Calculated properties

r²SCAN predicts that Heusler GaTiFe₂(2 1 0) (remark: perhaps lowered by a distortion) has a surface energy σ of 1.9 J/m². r²SCAN+rVV10 gives the NiSi₂(111)/Ni₃N(0001) interface a work of interfacial separation of 3.77 J/m², a shortest film–substrate distance of 2.15 Å and a contact potential V_c of -0.441 eV. r²SCAN+rVV10 gives Ta(110) on MgO(001) (rock salt structure) an equilibrium interfacial distance d_0 of 2.54 Å. r²SCAN+rVV10 with HSE06 band edges gives the Ho₂O₃(100)/AgYTe₂(001) heterointerface (remark: 4f levels left out) a valence band offset of Ho₂O₃ with respect to AgYTe₂ of -2.87 eV and a conduction band offset of Ho₂O₃ with respect to AgYTe₂ of 1.23 eV. r²SCAN+rVV10 gives the Cd(0001)/Li₂O(111) interface (remark: this method failed a lab check: work of separation) a work of interfacial separation of 0.445 J/m². r²SCAN+rVV10 gives a Cu(001) coating on Nb₂C(0001) a work of separation (WoS) of 4.14 J/m², a W_adh (upper limit 2 × metal surface energy) of 4.04 J/m², an equilibrium contact angle of 0 deg and an equilibrium interfacial distance d_0 of 2.20 Å. r²SCAN gives the BP(001)/RhSi interface an areal energy density of the interface of 1.33 J/m². r²SCAN+rVV10 with HSE06 band edges gives the Cu₂MgSiS₄(010)/CuGaS₂(101) heterointerface a valence band offset of Cu₂MgSiS₄ with respect to CuGaS₂ of -0.276 eV and a conduction band offset of Cu₂MgSiS₄ with respect to CuGaS₂ of 0.647 eV. r²SCAN+rVV10 predicts that the NiAl(110)/Ti₃Se₄(101̄0) interface has a shortest film–substrate distance of 2.37 Å and a contact potential V_c of 1.29 eV. r²SCAN+rVV10 predicts that the Al(110)/TlBiTe₂(011̄2) interface, fit 3 has a shortest film–substrate distance of 2.65 Å and an interface dipole potential of -0.150 eV. r²SCAN gives luzonite AlGa₃As₄(3 1 0) a surface energy σ of 0.9 J/m². HSE06 + spin-orbit coupling gives Al0.75Ga0.25As0.25Sb0.75/AlSb on InAs0.6875P0.3125(001) a conduction band offset of AlSb with respect to Al₀.₇₅Ga₀.₂₅As₀.₂₅Sb₀.₇₅ of -0.0677 eV, a valence band offset of Al₀.₇₅Ga₀.₂₅As₀.₂₅Sb₀.₇₅ with respect to AlSb of -0.0400 eV, a calculated energy gap of Al₀.₇₅Ga₀.₂₅As₀.₂₅Sb₀.₇₅ of 1.42 eV and a calculated energy gap of AlSb of 1.32 eV. r²SCAN gives Zn2InSbO6 in R3 a mass density of 6.79 g/cm³, a decomposition energy (negative if stable) of 13 meV atom⁻¹ and a cohesive energy per atom of 4.17 eV atom⁻¹. r²SCAN+rVV10 with HSE06 band edges predicts that Pt(100) on top of Sr₂TiO₄(001), fit 2 (remark: this method failed a lab check: a barrier's change between two metals on one substrate) has a barrier height Φ_Bn of 0.968 eV and a barrier height Φ_Bp of 2.57 eV. HSE06 + spin-orbit coupling gives a Ga₀.₈₇₅In₀.₁₂₅N/In₀.₁₂₅Al₀.₁₂₅Ga₀.₇₅N heterostructure, strained to GaN (0001) a conduction band offset of In0.125Al0.125Ga0.75N with respect to Ga0.875In0.125N of 0.147 eV, a calculated energy gap of Ga0.875In0.125N of 2.75 eV and a calculated energy gap of In₀.₁₂₅Al₀.₁₂₅Ga₀.₇₅N of 2.93 eV. r²SCAN+rVV10 predicts that the cubic ZnS(110)/Y₆WO₁₂(011̄2) interface has a work of interfacial separation of 1.43 J/m², a shortest film–substrate distance of 1.96 Å and an interface dipole potential of 3.24 eV.